Calculated properties

Within hybrid DFT (HSE06), Ga_i near the a-HfO₂/a-In₃GaZn₂O₈ interface (3.5 Å into the amorphous HfO2 from interface 1, bonded to 5 O at charge +3, bonded to 1 Hf + 3 O at charge +1) (remark: one site in one model; not converged with the cell's size; this method missed its lab check) is found to have an effective correlation energy U_eff at charge state +2 of -1.12 eV. nitrogen on the oxygen site near the interface of a-HfO₂ on a-InGaZn₄O₇ (layer: amorphous HfO₂, distance from interface 2: 0.7 Å, bonded atoms: 3 Hf) was studied in hybrid DFT (HSE06) (remark: one site in one model; includes a wider rearrangement of the stack; not converged with the cell's size; this method missed its lab check), where its effective correlation energy U_eff at charge state +1 equals 0.45 eV. Within TASK, C on Si's site near the interface of nitrided SiO2 on the polar faces of 4H-SiC (in a-SiO₂ at a distance of 1.9 Å from interface 2, where the 4H-SiC (0001̄) C face meets nitrided SiO₂, at a position bonded to 4 O) (remark: one site in one model; includes a wider rearrangement of the stack; its rebonding leaves an atom further out short of a bond; involves a charge that breaks a bond of the interface's own; not converged with the cell's size; the same calculation in HSE06 missed its lab check) is found to have an effective correlation energy U_eff at charge state 0 of 0.81 eV and an effective correlation energy U_eff at charge state -1 of 0.76 eV. an interstitial O defect in the near-interface region of an amorphous HfO₂/monolayer MoS₂ stack (charge-dependent bonding (+1: 1 Hf + 1 O, -2: 3 Hf), 3.7 Å within a-HfO₂ from interface 2) was studied in HSE06+D3(BJ) (remark: one site in one model; the defect moves or rebonds away from this site; not converged with the cell's size; its depth differs with its charge; this method missed its lab check), where its effective correlation energy U_eff at charge state 0 equals 2.24 eV and its effective correlation energy U_eff at charge state -1 equals -1.31 eV. H_i near the a-Al₂O₃/a-Si₃N₄ interface (4.0 Å from interface 2 in a-Si₃N₄, bonded to 1 N for q = +1 and to 1 N for q = -1) was studied in hybrid DFT (HSE06) (remark: one site in one model; the H stays a proton, with its electrons on the stack's own atoms; this method missed its lab check), where its effective correlation energy U_eff at charge state 0 equals -4.76 eV. interstitial hydrogen near the interface between SiO₂ and Si(111) (0.8 Å deep in the Si from interface 1, bonds to 2 Si at charge +1 vs. 1 Si at charge -1) was studied in DFT (r2SCAN) (remark: one site in one model; its depth differs with its charge; the same calculation in HSE06 missed its lab check), where its effective correlation energy U_eff at charge state 0 equals -0.13 eV. a Ga-site vacancy close to the interface of SiO₂ on the polar Al₀.₂₅Ga₀.₇₅N faces (5.8 Å deep in Al₀.₂₅Ga₀.₇₅N, measured from interface 1 (metal-polar (0001) face of Al₀.₂₅Ga₀.₇₅N against SiO₂), 4 N neighbours) was studied in hybrid DFT (HSE06) (remark: one site in one model; the defect moves or rebonds away from this site; includes a wider rearrangement of the stack; not converged with the cell's size; an unsure charge correction; this method missed its lab check), where its effective correlation energy U_eff at charge state +3 equals 0.97 eV. Within hybrid DFT (HSE06), C_Si near the 4H-SiC(0001)/Al₂O₃ interface (1.0 Å into 4H-SiC from interface 1, the Si face (0001) against Al₂O₃, site bonded to 3 C + 1 O) (remark: one site in one model; includes a wider rearrangement of the stack; this method missed its lab check) is found to have an effective correlation energy U_eff at charge state +1 of -0.44 eV and an effective correlation energy U_eff at charge state 0 of 3.94 eV. Within DFT (r2SCAN), H_i near the o-HfO₂(100)/a-SiO₂ interface (o-HfO₂, d = 6.1 Å from interface 2, coordinated by 1 O for q = +1 and by 2 Hf for q = -1) (remark: one site in one model; the H stays a proton, with its electrons on the stack's own atoms; its depth differs with its charge; the same calculation in HSE06 missed its lab check) is found to have an effective correlation energy U_eff at charge state 0 of -3.06 eV. Within TASK, interstitially incorporated H close to where the HfO₂/SiO₂ stack meets a strained Si₀.₇₅Ge₀.₂₅(001) layer pseudomorphic to Si (0.0 Å into the Si0.75Ge0.25 from interface 1, the upper (001) face of Si0.75Ge0.25 against SiO2, bonded to 1 Ge + 1 Si at charge +1, bonded to 1 Si at charge -1) (remark: one site in one model; the same calculation in HSE06 missed its lab check) is found to have an effective correlation energy U_eff at charge state 0 of 0.06 eV.